Simulation summary

Within DFT (r2SCAN), orthorhombic Mo2O7Pu (space group No. 36) is found to have a formation enthalpy of -2.46 eV/atom.
Within DFT (r2SCAN), monoclinic As3KSi2 (space group No. 12) is found to have a formation enthalpy of -0.31 eV/atom.